Calculated properties

Task: estimate the PBEsol on r2SCAN geometries result for the model's only W atom bonded to ten W, one Al and one O in the electrode in a stack of a-Al₂O₃ between tungsten (110) contacts (remark: atoms' shifts narrowly missed their lab check; one small model of the interface; the stack has a lower, rebuilt form).
Answer: W 4f initial-state BE shift from the mean line within the electrode 0.20 eV